First-principles data

rev-vdW-DF2 gives Ru(CO)2 on O-precovered Ru(0001) (9.8 O/nm²) (1.02 nm² cell) a shortest Ru(adsorbate)–Ru(surface) bond length of 2.70 Å, a d_max(Ru-C) within the adsorbate of 1.85 Å and a d_max(C-O) within the adsorbate of 1.16 Å.